Computed values

r²SCAN predicts that amorphous 85.7SiO₂-7.4Al₂O₃-6.9Ta₂O₅ (mol%) (remark: a learned potential made the glass) has a per-atom formation energy of -2.911 eV atom⁻¹.
r²SCAN+D3 gives amorphous Ge₁₉S₈₁ (remark: a learned potential made the glass) a per-atom formation energy of -0.129 eV atom⁻¹.
r²SCAN gives amorphous 33.3La₂O₃-66.7SiO₂ (mol%) (remark: a learned potential made the glass) a per-atom formation energy of -3.363 eV atom⁻¹.
r²SCAN predicts that amorphous 93.6SiO₂-6.4Ta₂O₅ (mol%) (remark: a learned potential made the glass) has a per-atom formation energy of -2.923 eV atom⁻¹.
r²SCAN gives amorphous Si85Al15 oxide (remark: a learned potential made the glass) a per-atom formation energy of -2.918 eV atom⁻¹.
r²SCAN+D3 predicts that amorphous Sb₁₀As₉Si₅S₇₆ (remark: a learned potential made the glass) has a per-atom formation energy of -0.119 eV atom⁻¹.
r²SCAN+D3 gives amorphous As₃₅Ge₁₀Se₃₅.₈Te₁₉.₂ (remark: a learned potential made the glass) a per-atom formation energy of -0.005 eV atom⁻¹.
r²SCAN+D3 predicts that amorphous As45Sb13Te42 (remark: a learned potential made the glass) has a per-atom formation energy of 0.084 eV atom⁻¹.
r²SCAN gives amorphous Si₀.₅₃Ta₀.₄₁Ti₀.₀₆O₁.₉₂N₀.₁₉ (remark: a learned potential made the glass) a per-atom formation energy of -2.726 eV atom⁻¹.
r²SCAN predicts that amorphous Si₀.₉₄Ti₀.₀₆O₁.₆₀₇N₀.₂₆₂ (remark: a learned potential made the glass) has a per-atom formation energy of -2.601 eV atom⁻¹.
r²SCAN gives amorphous Si₀.₆₆Y₀.₃₄O₀.₉₁₅N₀.₆₁ (remark: a learned potential made the glass) a per-atom formation energy of -2.438 eV atom⁻¹.
r²SCAN predicts that amorphous 67.5SiO₂-21.2Ta₂O₅-11.3Al₂O₃ (mol%) (remark: a learned potential made the glass) has a per-atom formation energy of -2.938 eV atom⁻¹.
r²SCAN+D3 gives amorphous Ge₉Sb₉Te₅₀.₈Se₃₁.₂ (remark: a learned potential made the glass) a per-atom formation energy of -0.012 eV atom⁻¹.
r²SCAN+D3 gives amorphous Sb₁₆Te₄₃.₇Se₄₀.₃ (remark: a learned potential made the glass) a per-atom formation energy of -0.002 eV atom⁻¹.
r²SCAN gives amorphous Si49Ta41Y10 oxide (remark: a learned potential made the glass) a per-atom formation energy of -2.997 eV atom⁻¹.
r²SCAN gives amorphous Si₀.₈₅Sc₀.₁₅O₁.₂₃₈N₀.₄₅₈ (remark: a learned potential made the glass) a per-atom formation energy of -2.431 eV atom⁻¹.
r²SCAN gives amorphous Si78Sc13Ti9 oxide (remark: a learned potential made the glass) a per-atom formation energy of -3.018 eV atom⁻¹.
r²SCAN+D3 gives amorphous Sb₁₅Te₈₅ (remark: a learned potential made the glass) a per-atom formation energy of 0.061 eV atom⁻¹.
r²SCAN gives amorphous Si₀.₆₆Al₀.₂₉Sr₀.₀₅O₁.₅₄₇N₀.₁₇₂ (remark: a learned potential made the glass) a per-atom formation energy of -2.769 eV atom⁻¹.
r²SCAN+D3 gives amorphous Ge24As5S35.5Te35.5 (remark: a learned potential made the glass) a per-atom formation energy of -0.108 eV atom⁻¹.
r²SCAN gives amorphous Si₀.₄₅Al₀.₃₄Y₀.₂₁O₁.₄₃₂N₀.₁₉₅ (remark: a learned potential made the glass) a per-atom formation energy of -2.922 eV atom⁻¹.
r²SCAN gives amorphous Si₀.₇₃Y₀.₂₇O₁.₅₄₈N₀.₂₁₁ (remark: a learned potential made the glass) a per-atom formation energy of -2.902 eV atom⁻¹.
r²SCAN predicts that amorphous 53.7Al₂O₃-37.4SiO₂-8.9Ta₂O₅ (mol%) (remark: a learned potential made the glass) has a per-atom formation energy of -3.040 eV atom⁻¹.
r²SCAN predicts that amorphous Si₀.₇₇La₀.₁₆Ti₀.₀₇O₁.₃₉₆N₀.₃₄₉ (remark: a learned potential made the glass) has a per-atom formation energy of -2.624 eV atom⁻¹.